First-principles data

LAK with a full core hole on r²SCAN geometries predicts that an O atom (neighbours Ga at 1.82 Å (which has 4 O), Zn at 1.89 Å (4 O), Zn at 1.90 Å (5 O)) in amorphous InGaZnO4 of low density (5.53 g/cm³) (defect-free, quenched sample 6, 1 eV broadening, energy scale calibrated to ZnO's measured peak) (remark: such values missed their lab check; a learned potential made the glass) has an oxygen K-edge photoabsorption onset (defined by σ reaching 0.25 Mb) of 532.42 eV, a normalized first moment of the O K-edge XAS spectrum over 528–548 eV of 538.71 eV, an energy of the 1st of 3 peaks in the oxygen K-edge X-ray absorption spectrum of 535.2 eV, an E_peak (O K-edge XAS, 2nd of 3 peaks) of 537.2 eV and an O K-edge absorption peak energy (3rd of 3 peaks) of 543.6 eV.

LAK with a full core hole on r²SCAN geometries predicts that an O atom (neighbours Ga at 2.07 Å (which has 5 O), In at 2.13 Å (6 O), In at 2.16 Å (6 O), In at 2.27 Å (6 O)) in amorphous multicomponent oxide with In, Ga and Zn cations in a mole ratio of 3:2:1 (undefected host, quenched structure no. 7, broadening width 1 eV, energies corrected to reproduce the experimental peak in ZnO) (remark: such values missed their lab check; a learned potential made the glass) has an oxygen K-edge photoabsorption onset (defined by σ reaching 0.25 Mb) of 531.87 eV, a normalized first moment of the O K-edge XAS spectrum over 528–548 eV of 538.47 eV, an energy of the 1st of 2 peaks in the oxygen K-edge X-ray absorption spectrum of 533.9 eV and an E_peak (O K-edge XAS, 2nd of 2 peaks) of 538.3 eV.

LAK with a full core hole on r²SCAN geometries gives an O atom (neighbours Ga at 1.82 Å (which has 4 O), Ga at 1.87 Å (5 O), Zn at 1.94 Å (4 O)) in amorphous multicomponent oxide with In, Ga and Zn cations in a mole ratio of 1:4:1 (undefected host, quenched structure no. 6, broadening width 1 eV, energies corrected to reproduce the experimental peak in ZnO) (remark: such values missed their lab check; a learned potential made the glass) an oxygen K-edge photoabsorption onset (defined by σ reaching 0.25 Mb) of 532.22 eV, a normalized first moment of the O K-edge XAS spectrum over 528–548 eV of 538.72 eV, an energy of the 1st of 4 peaks in the oxygen K-edge X-ray absorption spectrum of 535.6 eV, an E_peak (O K-edge XAS, 2nd of 4 peaks) of 538.8 eV, an O K-edge absorption peak energy (3rd of 4 peaks) of 541.7 eV and an O K-edge XANES peak energy (peak 4 of 4) of 544.1 eV.

r²SCAN with half a core hole predicts that an O atom (neighbours Ga at 1.81 Å (which has 4 O), Zn at 1.98 Å (4 O), In at 2.06 Å (5 O)) in amorphous multicomponent oxide with In, Ga and Zn cations in a mole ratio of 1:2:1 (undefected host, quenched structure no. 5, broadening width 1 eV, energies corrected to reproduce the experimental peak in ZnO) (remark: such values missed their lab check; a learned potential made the glass) has an oxygen K-edge photoabsorption onset (defined by σ reaching 0.25 Mb) of 531.55 eV, a normalized first moment of the O K-edge XAS spectrum over 528–548 eV of 539.04 eV, an energy of the 1st of 2 peaks in the oxygen K-edge X-ray absorption spectrum of 535.5 eV and an E_peak (O K-edge XAS, 2nd of 2 peaks) of 538.5 eV.

LAK with a full core hole on r²SCAN geometries gives an O atom (neighbours Zn at 1.97 Å (which has 4 O), Zn at 1.99 Å (4 O), Zn at 2.01 Å (4 O), Zn at 2.03 Å (4 O)) in a-In-Zn-O (cation ratio In:Zn = 1:5) (undefected host, quenched structure no. 3, broadening width 1 eV, energies corrected to reproduce the experimental peak in ZnO) (remark: such values missed their lab check; a learned potential made the glass) an oxygen K-edge photoabsorption onset (defined by σ reaching 0.25 Mb) of 532.10 eV, a normalized first moment of the O K-edge XAS spectrum over 528–548 eV of 538.46 eV, an energy of the 1st of 2 peaks in the oxygen K-edge X-ray absorption spectrum of 534.5 eV and an E_peak (O K-edge XAS, 2nd of 2 peaks) of 537.8 eV.

r²SCAN with half a core hole gives an O atom (neighbours Ga at 1.84 Å (which has 4 O), Ga at 1.88 Å (5 O), In at 2.23 Å (6 O)) in amorphous In-Ga oxide (In:Ga = 1:2) (defect-free, quenched sample 4, rearranged to a lower form, 1 eV broadening, energy scale calibrated to ZnO's measured peak) (remark: such values missed their lab check; a learned potential made the glass) an oxygen K-edge photoabsorption onset (defined by σ reaching 0.25 Mb) of 531.95 eV, a normalized first moment of the O K-edge XAS spectrum over 528–548 eV of 538.90 eV, an energy of the 1st of 4 peaks in the oxygen K-edge X-ray absorption spectrum of 534.1 eV, an E_peak (O K-edge XAS, 2nd of 4 peaks) of 536.9 eV, an O K-edge absorption peak energy (3rd of 4 peaks) of 538.8 eV and an O K-edge XANES peak energy (peak 4 of 4) of 543.6 eV.

r²SCAN with a full core hole predicts that an O atom (neighbours Zn at 1.93 Å (which has 4 O), Ga at 2.00 Å (5 O), Zn at 2.01 Å (4 O), Zn at 2.04 Å (5 O)) in a-Ga-Zn-O (cation ratio Ga:Zn = 1:2) (undefected host, quenched structure no. 5, broadening width 1 eV, energies corrected to reproduce the experimental peak in ZnO) (remark: such values missed their lab check; a learned potential made the glass) has an oxygen K-edge photoabsorption onset (defined by σ reaching 0.25 Mb) of 532.01 eV, a normalized first moment of the O K-edge XAS spectrum over 528–548 eV of 538.87 eV, an energy of the 1st of 3 peaks in the oxygen K-edge X-ray absorption spectrum of 535.0 eV, an E_peak (O K-edge XAS, 2nd of 3 peaks) of 538.4 eV and an O K-edge absorption peak energy (3rd of 3 peaks) of 541.0 eV.

r²SCAN with half a core hole predicts that an O atom (neighbours Ga at 1.85 Å (which has 5 O), Ga at 1.86 Å (4 O), Zn at 2.05 Å (5 O)) in a-Ga-Zn-O (cation ratio Ga:Zn = 2:1) (undefected host, quenched structure no. 3, broadening width 1 eV, energies corrected to reproduce the experimental peak in ZnO) (remark: such values missed their lab check; a learned potential made the glass) has an oxygen K-edge photoabsorption onset (defined by σ reaching 0.25 Mb) of 532.51 eV, a normalized first moment of the O K-edge XAS spectrum over 528–548 eV of 539.09 eV, an energy of the 1st of 3 peaks in the oxygen K-edge X-ray absorption spectrum of 534.6 eV, an E_peak (O K-edge XAS, 2nd of 3 peaks) of 537.7 eV and an O K-edge absorption peak energy (3rd of 3 peaks) of 544.0 eV.

r²SCAN with half a core hole predicts that an O atom (of a hydroxyl; neighbours In at 2.23 Å (which has 6 O), In at 2.26 Å (5 O), In at 2.28 Å (5 O); H at 0.984 Å; 0.98 Å from the defect) at interstitial H (charge +1; as a hydroxyl; nearest metals In at 2.4 Å, In at 2.6 Å, Zn at 2.8 Å, In at 2.8 Å and In at 2.8 Å) in amorphous In-Zn oxide (In:Zn = 5:1) (1 eV broadening, energy scale calibrated to ZnO's measured peak) (remark: such values missed their lab check; a learned potential made the glass) has an oxygen K-edge photoabsorption onset (defined by σ reaching 0.25 Mb) of 533.43 eV, a normalized first moment of the O K-edge XAS spectrum over 528–548 eV of 539.79 eV, an energy of the 1st of 3 peaks in the oxygen K-edge X-ray absorption spectrum of 536.5 eV, an E_peak (O K-edge XAS, 2nd of 3 peaks) of 538.7 eV and an O K-edge absorption peak energy (3rd of 3 peaks) of 540.3 eV.

LAK with a full core hole on r²SCAN geometries gives an O atom (of a hydroxyl; neighbours In at 2.14 Å (which has 5 O), In at 2.20 Å (6 O); H at 0.977 Å; 0.98 Å from the defect) at interstitial H (charge +1; as a hydroxyl; nearest metals In at 2.6 Å, Ga at 2.7 Å, In at 2.7 Å, In at 3.3 Å and In at 3.4 Å) in amorphous multicomponent oxide with In, Ga and Zn cations in a mole ratio of 10:1:1 (1 eV line broadening, absolute energy scale set by the measured peak of ZnO) (remark: such values missed their lab check; a learned potential made the glass; includes a lasting rearrangement of the glass) an oxygen K-edge photoabsorption onset (defined by σ reaching 0.25 Mb) of 532.92 eV, a normalized first moment of the O K-edge XAS spectrum over 528–548 eV of 538.91 eV, an energy of the 1st of 3 peaks in the oxygen K-edge X-ray absorption spectrum of 536.5 eV, an E_peak (O K-edge XAS, 2nd of 3 peaks) of 538.9 eV and an O K-edge absorption peak energy (3rd of 3 peaks) of 545.7 eV.

r²SCAN with half a core hole gives an O atom (neighbours In at 2.03 Å (which has 5 O), In at 2.08 Å (3 O), In at 2.09 Å (5 O); 2.55 Å from the defect) at an O vacancy (charge 0; the missing O was bonded to 3 In; nearest metals In at 1.5 Å, In at 2.2 Å, In at 2.6 Å, In at 3.5 Å and Zn at 3.5 Å) in amorphous multicomponent oxide with In, Ga and Zn cations in a mole ratio of 5:1:6 (1 eV line broadening, absolute energy scale set by the measured peak of ZnO) (remark: such values missed their lab check; a learned potential made the glass; includes a lasting rearrangement of the glass) an oxygen K-edge photoabsorption onset (defined by σ reaching 0.25 Mb) of 530.64 eV, a normalized first moment of the O K-edge XAS spectrum over 528–548 eV of 538.69 eV, an energy of the 1st of 4 peaks in the oxygen K-edge X-ray absorption spectrum of 533.4 eV, an E_peak (O K-edge XAS, 2nd of 4 peaks) of 535.0 eV, an O K-edge absorption peak energy (3rd of 4 peaks) of 540.8 eV and an O K-edge XANES peak energy (peak 4 of 4) of 543.0 eV.

r²SCAN with half a core hole gives an O atom (neighbours Ga at 1.93 Å (which has 4 O), In at 2.11 Å (5 O), In at 2.13 Å (5 O), In at 2.24 Å (6 O)) in amorphous multicomponent oxide with In, Ga and Zn cations in a mole ratio of 4:1:1 (undefected host, quenched structure no. 5, broadening width 1 eV, energies corrected to reproduce the experimental peak in ZnO) (remark: such values missed their lab check; a learned potential made the glass) an oxygen K-edge photoabsorption onset (defined by σ reaching 0.25 Mb) of 531.68 eV, a normalized first moment of the O K-edge XAS spectrum over 528–548 eV of 539.05 eV, an energy of the 1st of 5 peaks in the oxygen K-edge X-ray absorption spectrum of 534.0 eV, an E_peak (O K-edge XAS, 2nd of 5 peaks) of 536.9 eV, an O K-edge absorption peak energy (3rd of 5 peaks) of 539.2 eV and an O K-edge XANES peak energy (peak 4 of 5) of 543.9 eV.

r²SCAN with a full core hole gives an O atom (neighbours In at 2.02 Å (which has 4 O), In at 2.10 Å (5 O), In at 2.12 Å (6 O); 3.16 Å from the defect) at an O vacancy (charge +2; the missing O was bonded to 2 In and 1 Ga; nearest metals Ga at 2.1 Å, In at 2.5 Å, In at 2.7 Å, In at 3.1 Å and In at 3.2 Å) in a-In-Ga-O (cation ratio In:Ga = 3:1) (1 eV line broadening, absolute energy scale set by the measured peak of ZnO) (remark: such values missed their lab check; a learned potential made the glass) an oxygen K-edge photoabsorption onset (defined by σ reaching 0.25 Mb) of 531.16 eV, a normalized first moment of the O K-edge XAS spectrum over 528–548 eV of 538.43 eV, an energy of the 1st of 4 peaks in the oxygen K-edge X-ray absorption spectrum of 533.0 eV, an E_peak (O K-edge XAS, 2nd of 4 peaks) of 536.2 eV, an O K-edge absorption peak energy (3rd of 4 peaks) of 538.3 eV and an O K-edge XANES peak energy (peak 4 of 4) of 544.2 eV.

r²SCAN with a full core hole predicts that an O atom (neighbours Zn at 2.04 Å (which has 5 O), In at 2.11 Å (6 O), In at 2.18 Å (3 O), In at 2.23 Å (6 O); 3.4 Å from the defect) at an O vacancy (charge 0; the missing O was bonded to 2 In and 2 Zn; nearest metals In at 1.4 Å, Zn at 1.7 Å, In at 2.6 Å, Zn at 2.7 Å and Zn at 3.0 Å) in amorphous In-Zn oxide (In:Zn = 1:1) (1 eV broadening, energy scale calibrated to ZnO's measured peak) (remark: such values missed their lab check; a learned potential made the glass; it may ionize in a larger cell) has an oxygen K-edge photoabsorption onset (defined by σ reaching 0.25 Mb) of 531.73 eV, a normalized first moment of the O K-edge XAS spectrum over 528–548 eV of 538.51 eV, an energy of the 1st of 2 peaks in the oxygen K-edge X-ray absorption spectrum of 533.8 eV and an E_peak (O K-edge XAS, 2nd of 2 peaks) of 539.1 eV.

r²SCAN with a full core hole predicts that an O atom (neighbours In at 2.05 Å (which has 6 O), In at 2.08 Å (6 O), In at 2.15 Å (6 O), Zn at 2.49 Å (5 O)) in amorphous multicomponent oxide with In, Ga and Zn cations in a mole ratio of 1:1:2 (undefected host, quenched structure no. 5, broadening width 1 eV, energies corrected to reproduce the experimental peak in ZnO) (remark: such values missed their lab check; a learned potential made the glass) has an oxygen K-edge photoabsorption onset (defined by σ reaching 0.25 Mb) of 531.61 eV, a normalized first moment of the O K-edge XAS spectrum over 528–548 eV of 538.16 eV, an energy of the 1st of 2 peaks in the oxygen K-edge X-ray absorption spectrum of 533.6 eV and an E_peak (O K-edge XAS, 2nd of 2 peaks) of 537.6 eV.

r²SCAN with half a core hole gives an O atom (neighbours Zn at 1.91 Å (which has 4 O), Zn at 1.96 Å (4 O), Zn at 2.00 Å (4 O), In at 2.18 Å (5 O)) in a-In-Zn-O (cation ratio In:Zn = 1:2) (undefected host, quenched structure no. 1, broadening width 1 eV, energies corrected to reproduce the experimental peak in ZnO) (remark: such values missed their lab check; a learned potential made the glass) an oxygen K-edge photoabsorption onset (defined by σ reaching 0.25 Mb) of 531.86 eV, a normalized first moment of the O K-edge XAS spectrum over 528–548 eV of 538.83 eV, an energy of the 1st of 2 peaks in the oxygen K-edge X-ray absorption spectrum of 537.1 eV and an E_peak (O K-edge XAS, 2nd of 2 peaks) of 547.1 eV.